Calculated properties

| Formula | Case | Method | Saddle-point distance R(B···N) of the bond formed in the reaction [angstrom] | Saddle-point distance R(H···O) of the bond formed in the reaction [angstrom] | Saddle-point distance R(H···C) of the bond formed in the reaction [angstrom] | TS bond length of the scissile N-H bond [angstrom] | TS bond length of the scissile O-H bond [angstrom] | TS bond length of the scissile B-C bond [angstrom] |
|---|---|---|---|---|---|---|---|---|
| α-cristobalite SiO2(101) with 4.9 single silanols per nm² | reaction O-BEt2* + NH3 → O-BEt(NH2)* + C2H6 (co-reactant's ligand exchange; following O-H* + BEt3 → O-BEt2* + C2H6; the grafted B is bonded to one O of the surface), 1.63 nm² cell | r2SCAN+rVV10 | 1.59 | 1.65 | 1.25 | 1.05 | 1.43 | 1.88 |